Calculated properties

When Mn_Cu in Cu2GeS3 (Imm2, orthorhombic) (under the most favorable growth conditions for the defect) is calculated with r2SCAN with HSE06 band edges (remark: further charges may be stable), the E_form (E_F at midgap) is 0.45 eV.
When Nb_Ga in GaNbO4 (C2/m, monoclinic) is calculated with r2SCAN with HSE06 band edges (remark: further charges may be stable), the zero-phonon line (ZPL) for hole capture at q = +1 is 3.89 eV, the relaxation energy for hole capture in charge state +1 is 0.60 eV, the mean phonon energy E_ph for capture of a hole by the +1 charge state is 90 meV, the HR factor S, lower limit (h⁺ capture, charge state +1) is 6.6, the classical energy barrier for hole capture by multiphonon emission at charge +1 is 4.55 eV and the PL band maximum ħω_max for radiative capture of a VBM hole in charge state +1 is 3.29 eV.
We ran DFT-r2SCAN on ordered MnAs0.25P0.75 (Pmm2, orthorhombic) and found that its elastic anisotropy index Aᵁ is 0.33.
We ran r2SCAN+SOC on MgNiPt2 (I4/mmm, tetragonal) and found that its μ_orb of Pt (spins ∥ c) is 0.057 Bohr magnetons and its m_L(Ni) with spins along the a direction is 0.033 Bohr magnetons.
We ran HSE06+SOC on electron transport in AgMgAlF6 (P-31c, trigonal) and found that its (S²σ/τ)_max at T = 900 K is 16 ×10¹⁰ W/(m K² s).
When N_O in ordered Hf0.5Zr0.5O2 (P21, monoclinic) (2a site at x = 0.43, y = 0.14, z = 0.37, growth conditions giving the lowest defect formation energy) is calculated with r2SCAN with HSE06 band edges (remark: further charges may be stable), the formation energy in the +2 charge state with the Fermi level at the valence band maximum is -1.12 eV and the formation energy in the +1 charge state with the Fermi level at the valence band maximum is 0.56 eV.
We ran DFT-r2SCAN on Ir2VGa (I4/mmm, tetragonal) and found that its main component V_zz of the EFG tensor at Ir is 11.4 ×10²¹ V/m², its EFG asymmetry (Ir) is 0.05, its abs(C_Q) for Ir is 226 MHz and its max. NQR freq. (Ir) is 113 MHz.
We ran DFT-r2SCAN on the 193Ir Mössbauer resonance in Ir2CuGa2 (P4/mbm, tetragonal) and found that its nuclear quadrupole splitting of Ir is -2.35 mm/s, its main component V_zz of the EFG tensor at Ir is -13.7 ×10²¹ V/m² and its EFG asymmetry (Ir) is 0.84.
When C18H20N6O10 (C2, monoclinic) is calculated with r2SCAN+rVV10 shifted to the HSE06 gap, the Abbe number is 5.9.
When Ca2CoReO6 (P21/c) is calculated with DFT-r2SCAN, the magnetic ordering (Curie) temperature is 166 K, the mean-field transition temperature T_MF is 243 K, the Weiss temperature θ_W is -182 K, the spin wave (SW) bandwidth W_SW is 209 meV, the stiffness constant D in the magnon dispersion E = Dq² is 222 meV Å² and the micromagnetic exchange constant is 1.5 pJ/m. Experimentally, it has a Curie temperature of 130 K (double perovskite).
We ran r2SCAN+rVV10 with HSE06 band edges on I4/mmm Bi2O2Se(112) on Pc Ag2ZnSiO4(010) and found that its conduction band offset of Bi2O2Se with respect to Ag2ZnSiO4 is -0.51 eV.
When C2H13B11KNO (C2/m, monoclinic) (evaluated at temperature T = 300 K) is calculated with r2SCAN+rVV10, the κ_L is 0.51 W/(m·K), the lattice thermal conductivity κ_pure of isotopically pure material is 0.51 W/(m·K), the κ_ph with boundary scattering for 100 nm grains is 0.48 W/(m·K), the thermal diffusivity of the lattice is 0.31 mm²/s and the heat-capacity-weighted anharmonic linewidth-to-frequency ratio in percent is 3.9.
When AuSn3As (C2/m, monoclinic) is calculated with r2SCAN+rVV10, the main component V_zz of the EFG tensor at Au is -11.6 ×10²¹ V/m², the EFG asymmetry (Au) is 0.42, the abs(C_Q) for Au is 154 MHz and the max. NQR freq. (Au) is 79.0 MHz.
We ran DFT-r2SCAN on MgHfPt2 (Cmcm, orthorhombic) and found that its abs(C_Q) for Hf is 810 MHz, its max. NQR freq. (Hf) is 168 MHz, its main component V_zz of the EFG tensor at Pt is -4.47 ×10²¹ V/m² and its EFG asymmetry (Pt) is 0.33.
When Pd2Si in contact with Cd2SeTe (001) is calculated with r2SCAN with HSE06 band edges (remark: this method failed a lab check: a barrier's change between two contacts on one III–V crystal; this method failed a lab check: a barrier's change between two nitrides or other such compounds on Si or Ge), the electron injection barrier is -0.02 eV.
We ran r2SCAN with HSE06 band edges on Ga_i in Ca3Ga2N4 (C2/c, monoclinic) (under the most favorable growth conditions for the defect) and found that its formation energy in the +3 charge state with the Fermi level at the valence band maximum is -0.62 eV.
When Tl2VCl6 (I4/mmm, tetragonal) is calculated with r2SCAN+U+rVV10, the basal-plane hole effective mass is 2.8 m₀ and the m*_h,∥c is 6.6 m₀.
We ran r2SCAN+SOC on FeNi6Ag (P4/mmm, tetragonal) and found that its μ_orb of Fe (spins ∥ c) is 0.054 Bohr magnetons and its m_L(Fe) with spins along the a direction is 0.050 Bohr magnetons.
When Mn_Cu in RbCu2VS4 (Ama2, orthorhombic) (4b site (0.25, 0.4, 0.25), under growth conditions most favorable to the defect) is calculated with r2SCAN with HSE06 band edges, the E_form (E_F at midgap) is 0.66 eV.
When ZrNb3S6 (P6322, hexagonal) is calculated with DFT-r2SCAN, the mean Bader charge on zirconium atoms is 1.90 e, the mean Bader charge on niobium atoms is 1.51 e and the mean Bader charge on sulfur atoms is -1.07 e.
We ran DFT-r2SCAN on the 193Ir Mössbauer resonance in Hf2Co3Ir (R-3m, rhombohedral) and found that its nuclear quadrupole splitting of Ir is -3.41 mm/s, its main component V_zz of the EFG tensor at Ir is -22.1 ×10²¹ V/m² and its EFG asymmetry (Ir) is 0.00.
We ran r2SCAN+rVV10 with HSE06 band edges on CrGeTe3 (0001) on top of PtS (100) (remark: this method missed its lab check) and found that its valence band offset of CrGeTe3 with respect to PtS is 0.07 eV and its conduction band offset of CrGeTe3 with respect to PtS is -0.91 eV.
We ran DFT-r2SCAN on a neutral O vacancy in tetragonal LaVO4 (I41/amd) (O-rich) and found that its unrelaxed defect formation energy is 5.97 eV and its ΔM_net is 0.0 Bohr magnetons.
We ran DFT-r2SCAN on Al5O3N3 (Pmm2, orthorhombic) and found that its maximum Pockels coefficient r_max is 0.81 pm/V, its largest product of the cubed refractive index and the Pockels coefficient is 5.25 pm/V and its highest n³r normalized by the relative permittivity in the field direction is 0.82 pm/V.
When AgCuCdSnSe4 (I-4, tetragonal) is calculated with r2SCAN+rVV10, the Ag RMS displacement per axis at 0 K is 0.056 angstrom, the Cu RMS displacement per axis at 0 K is 0.057 angstrom, the Cd RMS displacement per axis at 0 K is 0.049 angstrom, the Sn RMS displacement per axis at 0 K is 0.041 angstrom and the Se RMS displacement per axis at 0 K is 0.046 angstrom.
We ran DFT-r2SCAN on MgAg4Au (C2/m, monoclinic) and found that its abs(C_Q) for Au is 92.2 MHz and its max. NQR freq. (Au) is 46.2 MHz.
When α-LiFe5O8 is calculated with DFT-r2SCAN, the spin wave (SW) bandwidth W_SW is 180 meV.
We ran DFT-r2SCAN on HgCd(SeCN)4 (I-4, tetragonal) and found that its main component V_zz of the EFG tensor at C is -3.85 ×10²¹ V/m².
When La3Si6N11 (P4bm, tetragonal) is calculated with GW (G0W0 from r2SCAN), the computed bandgap is 4.7 eV.
When ZrTeS4 (P2/m, monoclinic) is calculated with r2SCAN+rVV10 shifted to the HSE06 gap, the direct contribution to the absorption coefficient at 589 nm is 17 per μm.
When NbNiPt5 (P4/mmm, tetragonal) is calculated with r2SCAN+SOC, the μ_orb of Ni (spins ∥ c) is 0.006 Bohr magnetons and the Ni orbital moment for magnetization along [110] is 0.030 Bohr magnetons.
We ran DFT-r2SCAN on the 193Ir Mössbauer spectrum of NiRh4IrGa2 (P4/mmm) and found that its nuclear quadrupole splitting of Ir is -1.17 mm/s, its main component V_zz of the EFG tensor at Ir is -7.56 ×10²¹ V/m² and its EFG asymmetry (Ir) is 0.00.